| Compound | Case | Theory | Remark | Initial-state contribution to the O 1s binding energy shift from the average over O atoms in the defect-free film [eV] | Initial-state ΔBE(O 1s) vs. the same atom without the defect [eV] |
|---|---|---|---|---|---|
| amorphous InGaZnO4 quenched at 3 K/ps | O atom (neighbours Ga at 1.94 Å (which has 5 O), Zn at 2.06 Å (4 O), In at 2.25 Å (5 O), In at 2.31 Å (5 O); 2.73 Å from the defect) at an O vacancy holding one H (charge +1; as H on metal; the missing O was bonded to 3 In and 1 Zn; nearest metals Zn at 2.0 Å, In at 2.0 Å, In at 2.7 Å, In at 3.1 Å and Ga at 3.3 Å) | r²SCAN | not checked against measurements; a learned potential made the glass; without the cell's charged background, about 0.2 eV higher per unit of positive charge; with the core hole its sign may differ | 0.36 | 0.27 |